Simulation summary

According to r2SCAN+rVV10, Cr (110) on ζ-Fe2N-type Mo2C (111) has a work of separation of 3.57 J/m², a metal–substrate work of adhesion W_a (not exceeding 2σ_metal) of 3.57 J/m², an angle of contact of 82.0 degrees and an interfacial spacing d of 1.22 Å.

According to QSGW with the vertex, Rb2SiAs2 (Ibam) has a quasiparticle band gap from QSGW including vertex corrections of 2.37 eV and a vertex-corrected QSGW direct band gap of 2.64 eV.

According to r2SCAN+rVV10, a body-centered cubic Ta (110)/tetragonal SnO2 (100) junction (remark: this method failed a lab check: work of separation) has a work of separation of 4.76 J/m².

At the r2SCAN+rVV10 with HSE06 band edges level, I41/amd TbPO4(110) on P63mc ZnO(11-20) (remark: 4f levels left out) shows a valence band lineup (TbPO4 measured from ZnO) of -1.50 eV and a conduction band lineup (TbPO4 measured from ZnO) of 3.89 eV.

According to a dielectric-dependent hybrid + spin-orbit coupling, K0.5Na0.5NbO3/SrZrO3 (substrate: SrSnO3(001)) has a valence band lineup (K0.5Na0.5NbO3 measured from SrZrO3) of 0.673 eV, a calculated band gap of K0.5Na0.5NbO3 of 2.87 eV and a calculated band gap of SrZrO3 of 5.89 eV.

At the DFT-r2SCAN level, Au on BeTe(110) shows an interface energy per unit area of 0.877 J/m².

At the DFT-r2SCAN level, Ti2CN (R-3m) shows a reaction exothermicity with solid nickel of 0.00 eV per Ni atom and a relative mass increase Δm/m_0 for the first Ni uptake step of 0.0 %.

According to r2SCAN+rVV10, a hexagonal CaIn2P2 (0001)/C54 RuAl2 (001) junction has a work of separation of 2.31 J/m², a shortest distance across the interface of 2.70 Å and an interface dipole of 0.127 eV.